We ran DFT-HSE06 on Al₄PtSi (space group P4/mmm, no. 123) and found that its elastic stiffness coefficient c33 is 165.8 GPa, its elastic stiffness coefficient c44 is 90.24 GPa, its ν_VRH is 0.271, its longitudinal wave velocity of the polycrystalline aggregate is 6.077 km s⁻¹, its speed of sound (shear waves, polycrystal) is 3.408 km s⁻¹ and its Debye temperature (elastic) is 435.9 K.